| crystal | symmetry | theory | result |
|---|---|---|---|
| PdCa | No. 63 | r2SCAN meta-GGA | average Bader volume per Ca atom 14.6 Å³; average Bader volume per Pd atom 31.8 Å³ |
| Pu2MnLiO8 | No. 65 | r2SCAN+U | average Bader volume per Li atom 3.2 Å³; average Bader volume per Mn atom 8.1 Å³; average Bader volume per Pu atom 14.1 Å³; average Bader volume per O atom 13.1 Å³ |
| Sn3Ni2La3 | No. 63 | r2SCAN meta-GGA | average Bader volume per La atom 24.2 Å³; average Bader volume per Ni atom 19.6 Å³; average Bader volume per Sn atom 29.8 Å³ |
| Ba2NF | Fd-3m | r2SCAN meta-GGA | average Bader volume per Ba atom 27.0 Å³; average Bader volume per N atom 20.7 Å³; average Bader volume per F atom 16.8 Å³ |
| Tl2GeF7 | No. 1 | r2SCAN meta-GGA | average Bader volume per Tl atom 27.7 Å³; average Bader volume per Ge atom 5.5 Å³; average Bader volume per F atom 15.4 Å³ |
| Sc2MgAg3 | P-3m1 | r2SCAN meta-GGA | average Bader volume per Sc atom 11.9 Å³; average Bader volume per Mg atom 6.6 Å³; average Bader volume per Ag atom 28.4 Å³ |
| Na5C3N6 | No. 229 | r2SCAN meta-GGA | average Bader volume per Na atom 8.7 Å³; average Bader volume per C atom 7.4 Å³; average Bader volume per N atom 19.7 Å³ |
| Cu2Rb3F6 | No. 139 | r2SCAN+U | average Bader volume per Rb atom 24.2 Å³; average Bader volume per Cu atom 12.4 Å³; average Bader volume per F atom 14.5 Å³ |
| Ni6IrPt | P4/mmm | r2SCAN meta-GGA | average Bader volume per Ni atom 10.2 Å³; average Bader volume per Ir atom 16.2 Å³; average Bader volume per Pt atom 16.7 Å³ |
| Ga2ZnAg9 | No. 123 | r2SCAN meta-GGA | average Bader volume per Ag atom 17.4 Å³; average Bader volume per Zn atom 13.8 Å³; average Bader volume per Ga atom 15.6 Å³ |
| dialuminum triselenide | No. 156 | r2SCAN+rVV10 | average Bader volume per Al atom 6.0 Å³; average Bader volume per Se atom 34.3 Å³ |
| GaFeSm3S7 | No. 173 | r2SCAN meta-GGA | average Bader volume per Sm atom 17.6 Å³; average Bader volume per Fe atom 10.7 Å³; average Bader volume per Ga atom 11.6 Å³; average Bader volume per S atom 25.9 Å³ |
| FrBrCl | No. 139 | r2SCAN+rVV10 | average Bader volume per Fr atom 43.1 Å³; average Bader volume per Br atom 38.3 Å³; average Bader volume per Cl atom 35.0 Å³ |
| FeMnO4 | No. 13 | r2SCAN+U | average Bader volume per Mn atom 6.7 Å³; average Bader volume per Fe atom 6.9 Å³; average Bader volume per O atom 10.9 Å³ |
| Sr2IrP | Amm2 | r2SCAN+rVV10 | average Bader volume per Sr atom 20.6 Å³; average Bader volume per Ir atom 33.7 Å³; average Bader volume per P atom 28.1 Å³ |
| MgCaTl2Br6 | No. 148 | r2SCAN+rVV10 | average Bader volume per Tl atom 33.3 Å³; average Bader volume per Ca atom 13.4 Å³; average Bader volume per Mg atom 5.8 Å³; average Bader volume per Br atom 37.5 Å³ |
| ZnIn5 | P-6m2 | r2SCAN meta-GGA | average Bader volume per Zn atom 19.1 Å³; average Bader volume per In atom 25.7 Å³ |
| Pu3BrCl7 | No. 156 | r2SCAN+rVV10 | average Bader volume per Pu atom 21.8 Å³; average Bader volume per Br atom 37.0 Å³; average Bader volume per Cl atom 34.9 Å³ |
| Mo2WV6 | No. 69 | r2SCAN meta-GGA | average Bader volume per V atom 12.4 Å³; average Bader volume per W atom 18.0 Å³; average Bader volume per Mo atom 17.1 Å³ |
| CsTaAs2O8 | No. 12 | r2SCAN meta-GGA | average Bader volume per Cs atom 37.4 Å³; average Bader volume per Ta atom 8.9 Å³; average Bader volume per As atom 8.1 Å³; average Bader volume per O atom 17.2 Å³ |
| RhNiS4 | No. 14 | r2SCAN meta-GGA | average Bader volume per Ni atom 10.6 Å³; average Bader volume per Rh atom 14.3 Å³; average Bader volume per S atom 17.0 Å³ |
| Y4C | No. 164 | r2SCAN meta-GGA | average Bader volume per Y atom 28.9 Å³; average Bader volume per C atom 20.7 Å³ |
| PdNiLaSb2 | No. 129 | r2SCAN meta-GGA | average Bader volume per La atom 23.1 Å³; average Bader volume per Ni atom 15.5 Å³; average Bader volume per Pd atom 21.4 Å³; average Bader volume per Sb atom 24.4 Å³ |
| Bi5LaO9 | No. 8 | r2SCAN+rVV10 | average Bader volume per La atom 18.1 Å³; average Bader volume per Bi atom 20.0 Å³; average Bader volume per O atom 14.2 Å³ |